1. La5Nb2O12 in C2/m: DFT (r2SCAN) minimum distance from La to its nearest neighbors 2.415 Å, largest La–ligand distance in the first coordination shell 2.567 Å
2. Ba2LaO6Ta in C2/m: DFT (r2SCAN) minimum distance from La to its nearest neighbors 2.383 Å, largest La–ligand distance in the first coordination shell 2.390 Å
3. Cu2La3Sn4 in C2/m: DFT (r2SCAN) minimum distance from La to its nearest neighbors 3.243 Å, largest La–ligand distance in the first coordination shell 3.627 Å